{"formula": "trigonal Tl3Fe3O3(BO3)2", "sg": "P321", "xc": "r²SCAN", "calculated minimum direct band gap [eV]": 1.43}
{"formula": "tetragonal FeTi2O6", "sg": "P-42_1m", "xc": "r²SCAN+U", "calculated minimum direct band gap [eV]": 0.98}
{"formula": "Na2ZnH4", "sg": "I-42d", "xc": "HSE06", "calculated minimum direct band gap [eV]": 4.61}
{"formula": "tetragonal Cs3Ca2Cl7", "sg": "I4/mmm", "xc": "HSE06", "calculated minimum direct band gap [eV]": 6.67}
{"formula": "triclinic CuCr2O7 (cupric dichromate)", "sg": "P1", "xc": "r²SCAN+U", "calculated minimum direct band gap [eV]": 0.91}
{"formula": "tetragonal CeZr2O6", "sg": "P4_2/nmc", "xc": "HSE06", "calculated minimum direct band gap [eV]": 4.01}
{"formula": "elpasolite Rb2NaYF6", "sg": "Fm-3m", "xc": "HSE06", "calculated minimum direct band gap [eV]": 8.85}
{"formula": "orthorhombic Sb2O3 (antimony sesquioxide)", "sg": "Iba2", "xc": "HSE06", "calculated minimum direct band gap [eV]": 3.18, "calculated energy gap including spin-orbit interaction [eV]": 2.94, "measured": "Sb2O3 (orthorhombic, Pccn): optical gap = 3.3 eV; Sb2O3 (senarmontite, Fd-3m): band gap = 4.2 eV"}
{"formula": "rhombohedral Ce3Sc4O12", "sg": "R3", "xc": "HSE06", "calculated minimum direct band gap [eV]": 3.88}
{"formula": "Ir3TeBr7", "sg": "Cm", "xc": "HSE06", "calculated minimum direct band gap [eV]": 2.09}
{"formula": "monoclinic ordered Cs0.5K0.5AuCl3", "sg": "Cm", "xc": "HSEsol", "calculated minimum direct band gap [eV]": 2.16, "density [g/cm^3]": 4.28}
{"formula": "KSi2BS6", "sg": "P1", "xc": "HSE06", "calculated minimum direct band gap [eV]": 4.25}